dolomite-type BaSn(BO3)2
functional: DD-r²SCANH with spin-orbit coupling
theoretical Eg: 7.73 eV

Nb3Bi2 (space group I4/mmm)
functional: GGA-PBEsol
ω_log: 10.0 meV
clean-limit London penetration depth: 58 nm
coherence length ξ of the defect-free superconductor: 430 nm
superconducting gap anisotropy on the Fermi surface: 44 %
λ × mean-squared phonon energy: 122 meV²

BaCuBr3 (space group Cc, No. 9)
functional: r²SCAN
electronic part of the relative permittivity (εel): 3.78

ScTi2S4Cl3 (space group P-3, No. 147)
functional: HSE
theoretical smallest direct band-gap energy Eg,dir: 0.67 eV